r2SCAN+rVV10 gives Pnma CaSc2O4(100) on P-3m1 Hf2N2S(0001) a work of separation of 0.99 J/m², a shortest distance across of 2.00 Å and an interface dipole of -2.05 eV. r2SCAN+rVV10 gives Fd-3m MgAl2O4(100) on Im-3m Fe(100) (remark: this method missed its lab check) an electronic permittivity of the film along the normal of 2.94.